Calculated properties

RbKZn2P2 (P-3m1, no. 164), (11-20)-oriented surface, 10.1 Å thick by r2SCAN meta-GGA → ionization energy 3.82 eV
CaCu2GeS4 (I-42m, no. 121), (100)-oriented surface, 11.6 Å thick by DFT (PBEsol) → ionization energy 4.98 eV
V2O5 (C2/m), sheet, 1 layer by r²SCAN+D3(BJ) → ionization energy 9.08 eV
RuWO5 (Amm2, no. 38), (110)-oriented surface, 5.4 Å thick by DFT (PBEsol) → ionization energy 6.42 eV
Cd5S3Se2 (Cm, no. 8), (010)-oriented surface, 4.2 Å thick by HSE06@PBE → ionization energy 6.49 eV
VGeO4 (I41md), (110) surface, 4.4 Å film by LDA+U → ionization energy 6.88 eV
Sr2Sc2O5 (C2/m, no. 12), (010)-oriented surface, 6.2 Å thick by HISS → ionization energy 5.51 eV
RbAuS2 (P4/mbm, no. 127), (101)-oriented surface, 14.5 Å thick by rev-vdW-DF2 → ionization energy 4.57 eV
post-perovskite MgGeO3, (110)-oriented surface, 10.8 Å thick by r²SCAN+rVV10 → ionization energy 6.45 eV
Cd3Hg2SeTe4 (Imm2, no. 44), (100)-oriented surface, 9.1 Å thick by DFT (PBEsol) → ionization energy 5.14 eV
MgZn3O4 (Cmcm), (110) surface, 11.0 Å film by DFT (PBEsol) → ionization energy 5.47 eV
La2ZnVO6 (R-3, no. 148), (11-20)-oriented surface, 11.1 Å thick by HSE06 hybrid DFT → ionization energy 5.66 eV
Hf2CuIn (I4/mmm, no. 139), (100)-oriented surface, 4.4 Å thick by HSE06 hybrid DFT → ionization energy 4.14 eV
KGdS2 (R-3m, no. 166), (11-20)-oriented surface, 4.0 Å thick by PBEsol+SOC → ionization energy 5.05 eV
HfTeSe4 (C2/m, no. 12), nanosheet, 1-layer slab by rVV10 → ionization energy 5.83 eV
KAg2PSe4 (I-42m, no. 121), (100)-oriented surface, 13.7 Å thick by r²SCAN+rVV10 → ionization energy 4.70 eV
CdZnS2 (P-4m2, no. 115), (100)-oriented surface, 13.8 Å thick by HSE06 hybrid DFT → ionization energy 6.58 eV
In2Ga2S3Se3 (C2, no. 5), (100)-oriented surface, 19.0 Å thick by r2SCAN meta-GGA → ionization energy 6.04 eV
Sr5Se4Te (I4/m, no. 87), (001)-oriented surface, 6.3 Å thick by DFT (PBEsol) → ionization energy 4.63 eV
YSc2N3 (Pmmn, no. 59), (100)-oriented surface, 8.1 Å thick by HISS → ionization energy 3.43 eV
Sc3Ga2N5 (Immm, no. 71), (001)-oriented surface, 7.7 Å thick by HISS → ionization energy 3.41 eV
Hf2PtSe3Te3 (Cm), sheet, 2 layers by HSE06+D3 (remark: doubtful: the cells may differ in a second way, such as a distortion that only some of them made, so their differences needn't come from the stated change) → ionization energy 5.05 eV
Ba2CaUO6 (P21/c, no. 14), (010)-oriented surface, 6.1 Å thick by r²SCAN+D3(BJ) → ionization energy 4.75 eV
MgCd4S3Se2 (R3m, no. 160), (11-20)-oriented surface, 8.3 Å thick by HSE06 hybrid DFT → ionization energy 6.47 eV